Calculated properties

| formula | case | functional | remark | quadrupole coupling constant C_Q of ¹¹⁵In [MHz] | electric-field-gradient (EFG) asymmetry η |
|---|---|---|---|---|---|
| amorphous InGaZnO4 (cooled at 270 K/ps) | In atom (bonded to 5 O; 4.00 Å from the defect) at interstitial H (charge -1; as H on metal; nearest metals In at 1.8 Å, Zn at 2.0 Å, Zn at 2.5 Å, Ga at 3.2 Å and Zn at 3.2 Å) | DFT (r2SCAN) | such values missed their lab check, which had only other elements; a learned potential made the glass; usually not the lowest form at this charge; includes a lasting rearrangement of the glass | 353 | 0.17 |